Q: What does a mean-field microkinetic model on r²SCAN+rVV10//rev-vdW-DF2 (worse than guessing on published processes) give for thermal ALD of HfSi on Si-terminated HfSi(210) (axes b < c < a) from Hf(CH3O)(MeCp)2(CH3), then SiH2I2 (doses: 10 Pa for 2 s then 100 Pa for 10 s, with 5 s purges) (remark: this model missed its lab check; the model has no sink for the precursor's carbon, so any that stays limits growth; no growth of HfSi, with solid SiC favoured; that may be false, as this functional puts deposition too far uphill)?
A: The net Hf deposition per ALD cycle at 200 °C is 0.00 atoms/nm², the net Si deposition per ALD cycle at 200 °C is 0.00 atoms/nm², the net Hf deposition per ALD cycle at 300 °C is 0.00 atoms/nm², the net Si deposition per ALD cycle at 300 °C is 0.00 atoms/nm², the net Hf deposition per ALD cycle at 400 °C is 0.00 atoms/nm² and the net Si deposition per ALD cycle at 400 °C is 0.00 atoms/nm².